| compound | symmetry | method | result |
|---|---|---|---|
| InScLa2 | #11 | r²SCAN | max. atomic-sphere spin moment ms 0.33 μ_B |
| CuBaAsSe3 | #11 | HSE06 | theoretical Eg (direct) 0.88 eV; theoretical fundamental gap including spin–orbit effects 0.77 eV; theoretical lowest direct bandgap including spin-orbit interaction 0.84 eV |
| Pd4LaSr2Ge4 | #71 | r²SCAN | Ge 4s orbital occupancy per atom 1.5; germanium 4s band centre (filled states only, Fermi level at zero) -8.74 eV; Ge 4p orbital occupancy per atom 3.1; germanium 4p band centre (filled states only, Fermi level at zero) -2.74 eV |
| Nb5Ru6Sn | Immm | r²SCAN | Sn 5p orbital occupancy per atom 2.7; tin 5p band centre (filled states only, Fermi level at zero) -4.40 eV |
| Ba3Pd2Bi4 | C2/m | r2SCAN+rVV10 | bulk modulus 44 GPa |
| KMnPuSe3 | Cmcm | r2SCAN+rVV10 | formation energy -1.51 eV atom⁻¹ |
| Cu2Ta3S6 | Cmc21 | r²SCAN | Fermi-level DOS including spin-orbit effects 0.24 per eV per atom; cohesive energy per atom with spin-orbit coupling (SOC) 5.40 eV atom⁻¹ |
| ZrGeAs | #129 | r²SCAN | absorption cross section per unit volume of a small sphere in water from 400 to 700 nm 10 μm²/μm³; absorption cross section per unit volume of a small sphere in water from 700 to 1350 nm 6.6 μm²/μm³ |
| AgPd5Y2 | #139 | r²SCAN | Y 4d partial density of states at the Fermi level per eV per Y atom 0.25; Pd 4d partial density of states at the Fermi level per eV per Pd atom 0.040; Ag 4d partial density of states at the Fermi level per eV per Ag atom 0.007 |
| Ga3Zr5Hf | #193 | r²SCAN | abs(CQ) for Ga 6.57 MHz; frequency of the uppermost Ga NQR line 3.59 MHz |
| InPtFeO6 | #102 | r2SCAN+U | CBM effective mass 2.60 m₀ |
| C8H18N2S | #2 | r2SCAN with spin–orbit coupling | hole-band spin splitting 0.00 meV; valence-band spin-splitting constant 0.00 eV Å; spin splitting of the conduction band 0.00 meV; spin-splitting strength α in the conduction band 0.00 eV Å |